* ordered In0.5Ga0.5P0.5Sb0.5 in No. 8, Cd on the In site (CdIn) (next to 1 P and 3 Sb), 1 in every 9 substituted: DFT-LDA (remark: doubtful: it includes the strain energy of another functional's geometry) energy of substitution 0.46 eV
* Ge5S3SnTe3 in No. 1, Li on the Ge site (LiGe) (site 3 of 5), 1 in every 10 substituted: r2SCAN meta-GGA (remark: doubtful: it includes the strain energy of another functional's geometry) energy of substitution -1.90 eV